Calculations on an ultrathin sheet of PbTaPCl (space group P3m1) (number of layers: 1) with rSCAN (remark: doubtful) yield a work function of 3.94 eV.